crystal; space group; method; energy separation of the spin-split valence bands [meV]; spin splitting of the conduction band [meV]
O8 S2 Ti1; R3, rhombohedral; r2SCAN + SOC; 7; 0.00
Ba1 O4 Sn3; P-62c, hexagonal; r2SCAN + SOC; 0.00; 0.00